[HSE06 hybrid DFT] monoclinic hafnium oxide (P2₁/c, monoclinic), osmium replacing hafnium (OsHf), in its lowest form at each charge (remark: the supercell may bias an open shell's anisotropy; not checked against measurements): formation energy sensitivity to equibiaxial tensile strain in the (001) plane for the defect with charge 0, ∂E_form/∂ε = 93 meV/%, strain derivative of the defect formation energy under uniaxial tension along [100], charge state 0 = 6 meV/%